Simulation summary

Crystal	Space group	System	Functional	Remark	Result
gas-phase dissociative electron attachment e⁻ + Mg(EtCp)F → MgF⁻ + EtCp	-	-	PBE0-D3(BJ)//ωB97X-D3(BJ)	not checked against measurements	0 K thermochemical threshold energy 2.01 eV
α-AlF3(01-12) with one added AlF3 unit	-	reaction Al* + N2H4(g) → Al(N2H4)* at the added Al atom (originally bonded to 5 F), 1.92 nm² cell	rev-vdW-DF2//r²SCAN+rVV10	not checked against measurements; a state may be metastable	reaction energy of the ligand's uptake -2.09 eV
amorphous In-Zn oxide (In:Zn = 2:1)	-	In atom (bonded to 6 O at 2.07 to 2.27 Å), defect-free, quenched sample 5	LAK on r²SCAN geometries	such values missed their lab check, which had only other elements; a learned potential made the glass	quadrupole coupling constant C_Q of ¹¹⁵In -226 MHz
amorphous In-Ga-Zn oxide (In:Ga:Zn = 4:1:1)	-	In atom (bonded to 4 O and 1 H; to 5 O without the defect; 2.12 Å from the defect) at an O vacancy holding one H (charge +1; as H on metal; the missing O was bonded to 3 In; nearest metals In at 2.1 Å, In at 2.2 Å, In at 2.2 Å, In at 3.0 Å and In at 3.5 Å)	DFT (r2SCAN)	not checked against measurements; a learned potential made the glass; without the cell's charged background, about 0.2 eV higher per unit of positive charge; with the core hole its sign may differ	ΔEB(In 1s, initial state) with respect to the pristine-film In average 0.65 eV; In 1s binding energy shift in the initial-state approximation, relative to the same atom without the defect 0.62 eV
dissociation of adsorbed SiFI3 into SiFI2* and I* on Si-terminated Mo5Si3(110)	-	-	harmonic transition-state theory on RPBE//rev-vdW-DF2	-	log10 of the reverse rate coefficient in s⁻¹ per surface site at 300 °C, for unit coverages of the reacting species -0.1; log10 of the reactive sticking coefficient at 300 °C -9.6
indium gallium oxide (amorphous, 1 In per 1 Ga)	-	O vacancy holding two H (charge +2)	DFT (r2SCAN)	not checked against measurements; a learned potential made the glass; with the core hole its sign may differ; some sites aren't minima in HSE06	1σ of the initial-state O 1s ΔBE across 8 sites (mean over non-OH O within 4 Å of the defect, vs. the same atoms without the defect) 0.05 eV
initially bare rutile GeO2(110), after replacing 5.6 O per nm² by S	-	1.07 nm² cell	RPBE//r²SCAN+rVV10	a rebuilt layer, which a real surface needn't reach; sensitive to the slab's thickness	ΔV_vac relative to the unmodified surface, referenced to the bulk-like potential in the slab interior -0.10 eV
the reaction AlH(CH3)2* → Al(CH3)2* + H* on Al/Ir-terminated IrAl(110) precovered with 15.6 Ir per nm²	-	1.02 nm² cell	harmonic transition-state theory on optB88-vdW//rev-vdW-DF2	the same calculation in rev-vdW-DF2 missed its lab check on clean surfaces' barriers; an adsorbed state may be short-lived	log10 of the reverse rate coefficient in s⁻¹ per surface site at 300 °C, for unit coverages of the reacting species 8.7
gas-phase dissociation Ti(NCO)(NMe2)3⁻ → Ti(NCO)(NMe2)2 + NMe2⁻	-	-	ωB97M-V//ωB97X-D3(BJ)	not checked against measurements	dissociation energy at 0 K 3.78 eV
Ti2N	P42/mnm	Fe migration by the interstitial mechanism	RPBE on r²SCAN geometries	not checked against measurements	Em along [001] 0.31 eV; upper limit on the migration energy for diffusion in all three dimensions 2.03 eV; solution energy at the highest saddle point, relative to bulk Fe 3.61 eV
hexagonal MoP (molybdenum monophosphide)	P-6m2	manganese in an interstitial position (Mn(i))	RPBE on r²SCAN geometries	-	local magnetic moment on Mn 1.03 μB
trigonal V2N (divanadium nitride)	P-31m	fluorine in an interstitial position (F(i)), most stable site, F next to 6 V and 8 N	DFT (r2SCAN)	rough, from a coarse k-mesh	V_rel 5.5 Å^3
amorphous indium gallium zinc oxide with an atomic ratio of In:Ga:Zn = 1:4:1	-	In atom (neighbours O at 2.08, 2.12, 2.29 and 2.33 Å; nearest metal Ga at 3.09 Å; 3.02 Å from the defect) with the most spin in its sphere at an O vacancy holding one H (charge 0; as H on metal; the missing O was bonded to 1 In and 2 Ga; nearest metals Ga at 1.7 Å, Ga at 2.1 Å, In at 3.0 Å, Ga at 3.2 Å and Ga at 3.3 Å)	LAK on r²SCAN geometries	a learned potential made the glass; it may ionize in a larger cell; this form is never the stable one in HSE06	spin-up minus spin-down s-electron count in the atomic PAW sphere 0.236 electrons; atomic p spin population (PAW sphere) 0.082 electrons; net spin of d character in the atom's projector augmented-wave sphere -0.003 electrons
indium zinc oxide (amorphous, 1 In per 2 Zn)	-	Zn atom (bonded to 5 O; to 4 O without the defect; 3.96 Å from the defect) at an O vacancy (charge 0; the missing O was bonded to 1 In and 3 Zn; nearest metals Zn at 1.5 Å, Zn at 1.7 Å, Zn at 1.8 Å, In at 2.8 Å and In at 2.9 Å)	DFT (r2SCAN)	such values missed their lab check; a learned potential made the glass	⁶⁷Zn C_Q -21.1 MHz; asymmetry parameter η of the electric field gradient tensor 0.26
interstitial O in amorphous Ga-Zn oxide (Ga:Zn = 1:1)	-	at a site where it rests at charge 0 as a peroxide ion, with O bonded to Ga at 1.93 Å, Zn at 2.02 Å, and O bonded to Zn at 1.96 Å, Zn at 1.96 Å	HSE06 (relaxed in HSE06)	a learned potential made the glass; not checked against measurements, and a related check on crystals missed; one site in one model; may include the glass's own relaxation	(0/-) thermodynamic transition level below the conduction band edge 1.25 eV; (-/2-) thermodynamic transition level below the conduction band edge 1.61 eV; (0/2-) thermodynamic transition level above the valence band edge 1.74 eV; (0/-) thermodynamic transition level above the valence band edge 1.92 eV; (-/2-) thermodynamic transition level above the valence band edge 1.56 eV
MoOF4 adsorbed on Mo(110) precovered with 10.7 CO per nm²	-	1.12 nm² cell	rev-vdW-DF2	this method missed its lab check on clean surfaces; a ligand has nearly left the adsorbed molecule	adsorption energy E_ads (negative = bound) -0.92 eV
amorphous Ga-Zn oxide (Ga:Zn = 5:1)	-	Ga atom (neighbours O at 1.83, 1.84, 1.85 and 1.88 Å; nearest metal Ga at 2.96 Å; 2.44 Å from the defect) at interstitial H (charge +1; as a hydroxyl; nearest metals Ga at 2.4 Å, Ga at 2.4 Å, Ga at 2.8 Å, Zn at 2.9 Å and Ga at 3.0 Å)	HSE06 on r²SCAN geometries	such values missed their lab check; a learned potential made the glass	⁷¹Ga NMR quadrupolar coupling parameter C_Q -15.8 MHz; asymmetry parameter η of the electric field gradient tensor 0.63
amorphous indium gallium zinc oxide with an atomic ratio of In:Ga:Zn = 2:1:2	-	O atom (bonded to 2 In, 1 Ga and 1 Zn at 2.06 to 2.17 Å), defect-free, quenched sample 7	r²SCAN with semicore states	such values missed their lab check; a learned potential made the glass	¹⁷O quadrupole coupling constant (C_Q) -3.00 MHz
cleavage of Si2H6* into SiH3SiH2* + H* on a CoSi2(111) slab terminated by Si and pre-covered by 3.6 CO per nm²	-	1.12 nm² cell	harmonic transition-state theory on optB88-vdW//rev-vdW-DF2	the same calculation in rev-vdW-DF2 missed its lab check on clean surfaces' barriers; an adsorbed state may be short-lived	log10 of the reverse rate coefficient in s⁻¹ per surface site at 300 °C, for unit coverages of the reacting species 3.8
ZnEt2 adsorbed on GaN(10-10), with one OH on each top Ga and one H on each top N	-	coverage 1.01 per nm², intact	rev-vdW-DF2//r²SCAN+rVV10	not checked against measurements	adsorption energy (negative if bound) -0.70 eV
tetragonal Ta (elemental tantalum)	P42/mnm	chromium hopping between interstitial positions	PBEsol on r²SCAN geometries	the same calculation in r2SCAN missed its lab check	maximum saddle-point energy along the path, referenced to the guest atom on a substitutional site 3.57 eV
wurtzite AlN	P63mc	Ca on Al's site next to Zn on Al's site, charge -1, spin 1/2, about Cs symmetry, nucleus: Ca with 5 N at 2.18 to 2.89 Å, part of the defect, 2.19 Å from the atom with the most spin	PBEsol on HSE06 geometries	-	CQ(⁴³Ca) -1.80 MHz; Voronoi spin population of the atom 0.039 electrons
diamond cubic elemental silicon	-	cobalt–carbon complex (Co(i)–C(Si)), in its lowest form at each charge	hybrid DFT (HSE06)	the pair may not be bound	change in defect formation energy at -1.5% volumetric strain under hydrostatic deformation, charge state +1, Fermi level at the VBM -180 meV; change in defect formation energy at +1.5% volumetric strain under hydrostatic deformation, charge state +1, Fermi level at the VBM 174 meV; E_f(ε) − E_f(0) for charge state q = +1 with EF at the VBM, biaxial strain ε = -2% in the (001) plane, most favorable orientation -233 meV; E_f(ε) − E_f(0) for charge state q = +1 with EF at the VBM, biaxial strain ε = +2% in the (001) plane, most favorable orientation 447 meV; ΔE_form (-1% strain, uniaxial stress ∥ [110], q = +1, EF at VBM, most stable orientation) -2 meV; ΔE_form (+1% strain, uniaxial stress ∥ [110], q = +1, EF at VBM, most stable orientation) 106 meV
gaseous Ni(CH3N(CH3)NH)(tmeda)Cl	-	tmeda: tetramethylethylenediamine	PBE0-D3(BJ)//ωB97X-D3(BJ)	a ground state's spin is unsure	ΔEST (singlet minus triplet) 6.1 kJ mol⁻¹
hydroxylated monoclinic HfO2(-111) surface (2.3 terminal OH/nm², 2.3 bridging OH/nm²)	-	S atom (bonded to O and Cl, and to O of the surface; accepting an H bond from O) of intact adsorbed SOCl2, coverage 0.76 per nm²	r²SCAN on r²SCAN+rVV10 geometries	partly dissociated, with a bond stretched by over 18%; at best metastable, as a reacted form is lower	ground-state QTAIM charge of S 2.14 e
GaN in the flat-layer P6_3/mmc-type hexagonal structure (planarity imposed), with Be on 12.5% and Hf on 12.5% of cation sites	-	stress-free, one quasi-random Ga36Be6Hf6N48 cell	r²SCAN+rVV10	-	volume per cation 22.36 Å^3; lattice parameter ratio c/a 1.432
bare β-Ga2O3(010)	-	F atom (in C4F5; bonded to C; F-C 1.30 Å) of reacted hexafluorobutadiene (split into F (on Ga) and C4F5 (on Ga and O)), coverage 0.73 per nm²	HSE06 ΔSCF on r²SCAN+rVV10 geometries	its lab check passed, but had no case like this; the surface is metastable, as it has a lower form; other products may be lower	binding energy Eb of the fluorine 1s level with respect to the vacuum level of the surface without adsorbates (calibrated to one measured line) 693.37 eV
cubic InP (indium monophosphide)	F-43m	hydrogen interstitial at the In-core Lomer edge dislocation, Burgers vector 1/2⟨110⟩, line along ⟨110⟩, glide plane (001), core structure: 5/7 ring, one defect per 16.7 Å of line	HSE06 on r²SCAN geometries	the same calculation in r2SCAN missed its lab check in Si; includes the potential of a charged line, which depends on the cell; the crystal between the cell's cores is strongly sheared	defect–dislocation binding energy for q = +1, positive for attraction 1.19 eV
ZnF2(101)	-	reaction Zn* + 2 F* + Al(CH3)3(g) → Zn vacancy + ZnF(CH3)(g) + AlF(CH3)2(g) at a top Zn atom (originally bonded to 5 F), 1.32 nm² cell	RPBE//r²SCAN+rVV10	r2SCAN+rVV10 missed its lab check on which materials etch	overall ΔE per removed atom 0.57 eV
α-cristobalite SiO2(101) slab bearing 4.9 single silanols (≡Si-OH) per square nanometer of surface	-	band of the Si-O stretch of O bonded to Si and Sn (mixed with the Sn-O stretch of O bonded to Si and Sn; one mode per cell) at the reacting site after the step Sn-O-H* + HfCl4 → Sn-O-HfCl3* + HCl (earlier: SnCl4 binds at O-H and loses Cl as HCl, then H2O replaces the grafted group's Cl with OH, releasing HCl (three times)), 1.6 nm² cell	DFT-PBEsol	such values missed their lab check in r2SCAN+rVV10; the product may have lower forms	harmonic vibrational frequency 1004 cm⁻¹
near-interface V_Mo in a-SiO2/1L MoS2	-	3.1 Å into the monolayer MoS2 from interface 2, at a site bonded to 6 S, Fermi level at the VBM of monolayer MoS2, against bcc Mo	HISS	one site in one model; includes a wider rearrangement of the stack; the carrier is trapped on other atoms nearby; not converged with the cell's size; a hybrid's energy for a metal is a doubtful reference; not checked against measurements	defect formation energy in charge state 0 7.84 eV
tetragonal BaTiO3(001) thin film (space group P4mm) with platinum (001) top and bottom electrodes shorted together	-	17 cation planes thick, ending in BaO, fcc Pt strained to fit the film, abrupt single-domain model, with La in place of all the outermost cations at its top interface, polarized away from the top interface, reached by spontaneous reversal from the opposite polarity	r²SCAN+rVV10	not checked against measurements	thickness-direction zero-field polarization of the structure midway through the film 35.9 μC/cm²; dielectric displacement at the film centre 36.2 μC/cm²; out-of-plane strain at the film centre with respect to bulk constrained to the same in-plane lattice 0.1 %; mean out-of-plane polar cation–anion off-centring in the bulk material 0.14 Å